First-principles data

rhombohedral PtCoTi2Si2 [R3m]
functional: DFT-PBEsol
formation energy: -0.53 eV/atom

rhombohedral BiAsTe3 [R3m]
functional: optB86b-vdW
remark: doubtful: it includes the strain energy of another functional's geometry
formation energy: -0.10 eV/atom

tetragonal BiZn2Na2As [P-4m2]
functional: DFT-PBEsol
formation energy: -0.13 eV/atom

orthorhombic AuLaBa2 [Pmmn]
functional: SG4
remark: doubtful: it includes the strain energy of another functional's geometry
formation energy: -0.19 eV/atom

Ti3Pt4 [I4/mmm]
functional: GAM
formation energy: -0.62 eV/atom

tetragonal Al3Fe2Mn [P4/mmm]
functional: DFT-PBEsol
formation energy: -0.33 eV/atom

tetragonal NiCo5Fe2 [I4/mmm]
functional: DFT-HSE06
remark: doubtful: it includes the strain energy of another functional's geometry
formation energy: -0.10 eV/atom

PbZn2SnS4 [Pmmm]
functional: DFT-PBEsol
formation energy: -0.37 eV/atom

monoclinic C14H12F4At2N2 [P2_1/c]
functional: DFT (LDA)
formation energy: -0.34 eV/atom

rhombohedral Pt5Co2Ge3Si5 [R3m]
functional: DFT-r2SCAN
formation energy: -0.07 eV/atom

monoclinic W2Pb2N5 [C2/m]
functional: PET-OMAD-S (machine-learned potential)
formation energy: -0.10 eV/atom

monoclinic AuAg2KS2 [C2/c]
functional: DFT (LDA)
remark: doubtful: it includes the strain energy of another functional's geometry
formation energy: -0.37 eV/atom

Ga2AlPSe3 [Cm]
functional: SCAN+rVV10
remark: doubtful: it includes the strain energy of another functional's geometry
formation energy: -0.67 eV/atom

Ga3B3As4Sb2 [P3m1]
functional: DFT-r2SCAN
formation energy: 0.08 eV/atom

tetragonal ZrVS4 [I-4]
functional: DFT-r2SCAN
formation energy: -1.10 eV/atom

monoclinic Ni3HfSi4 [Pm]
functional: DFT-HSE06
remark: doubtful: it includes the strain energy of another functional's geometry
formation energy: -0.44 eV/atom

rhombohedral AuLa [R-3m]
functional: DFT-HSE06
remark: doubtful: it includes the strain energy of another functional's geometry
formation energy: -0.67 eV/atom

trigonal AgRbSiF6 [P312]
functional: rMS-RPBEl
formation energy: -2.53 eV/atom

monoclinic Zn7S5Se2 [C2/m]
functional: optB88-vdW
remark: doubtful: it includes the strain energy of another functional's geometry
formation energy: -0.58 eV/atom

tetragonal CuAg3Co3Ni [P-4m2]
functional: LAK
remark: doubtful: it includes the strain energy of another functional's geometry
formation energy: 0.48 eV/atom

Sr2MnZnO2SeS [P3m1]
functional: DFT-r2SCAN
formation energy: -2.08 eV/atom

trigonal Hg2CdMgSe4 [P3m1]
functional: DFT-r2SCAN
formation energy: -0.67 eV/atom

TiRu2Ni [I-4m2]
functional: RPA@PBEsol
remark: doubtful: it includes the strain energy of another functional's geometry
formation energy: -0.22 eV/atom

orthorhombic AlZnBa2 [Imm2]
functional: DFT-PBEsol
formation energy: -0.14 eV/atom